With DFT-r2SCAN, we obtain for Ce2Sb(211) in I4/mmm, tetragonal a surface energy σ of 0.89 J m⁻².